AlN, Mg incorporated on the Al sublattice complexed with Ca incorporated on the Al sublattice, charge -1, spin 1/2, about Cs symmetry, nucleus: Ca with 5 N at 2.18 to 2.89 Å, part of the defect, 2.19 Å from the atom with the most spin / HSE06 (remark: the isotropic part lacks core polarization) / principal ⁴³Ca hyperfine coupling smallest in magnitude -12.4 MHz / ⁴³Ca hyperfine tensor eigenvalue of intermediate absolute value -12.6 MHz / largest-magnitude principal value of the ⁴³Ca hyperfine tensor -37.8 MHz